| compound | case | method | remark | result |
|---|---|---|---|---|
| α-cristobalite SiO2(101) with 4.9 F per nm² | C atom (bonded to H and 2 C; one of 3 alike) of intact adsorbed pyridine, coverage 0.61 per nm² | r²SCAN on r²SCAN+rVV10 geometries | - | Bader charge of C (ground state) 0.06 e; Bader charge of C (with the core hole, counting its charge) -1.22 e; adsorbate's gain of Bader electrons with the core hole (which overstates the charge transfer) 0.08; range of the initial-state C 1s shifts over the like atoms (highest less lowest) 0.29 eV |
| clean TiN(100) | C atom (bonded to 3 H and N; one of 8 alike) of intact adsorbed Hf(NMe2)4, surface coverage 0.86 nm⁻² | r²SCAN on r²SCAN+rVV10 geometries | the hole is probably overscreened in this small cell | Bader charge of C (with the core hole, counting its charge) -0.80 e; adsorbate's gain of Bader electrons with the core hole (which overstates the charge transfer) 0.62 |
| H-terminated Si(100)-(2×1) (one H per dimer atom) | C atom (in C10H14IrO4; bonded to O and 2 C; one of 4 alike) of the adsorbed product of the step Si-H* + Ir(acac)3 → Si-Ir(acac)2* + Hacac, surface coverage 0.85 nm⁻² | r²SCAN on r²SCAN+rVV10 geometries | the product may have lower forms; less sure, as electrons probably drifted into a level that the hole pulls down | Bader charge of C (with the core hole, counting its charge) -0.41 e; adsorbate's gain of Bader electrons with the core hole (which overstates the charge transfer) 0.30 |
| Ru(0001) surface with a monolayer of hydrogen adsorbed at fcc hollow sites | C atom (bonded to 3 H and N; one of 8 alike) of intact adsorbed Zr(NMe2)4, surface coverage 0.99 nm⁻² | r²SCAN on r²SCAN+rVV10 geometries | partly dissociated, with a bond stretched by over 18%; a bond of the surface opens | Bader charge of C (ground state) 0.40 e; Bader charge of C (with the core hole, counting its charge) -0.75 e; adsorbate's gain of Bader electrons with the core hole (which overstates the charge transfer) 0.47; range of the initial-state C 1s shifts over the like atoms (highest less lowest) 0.44 eV |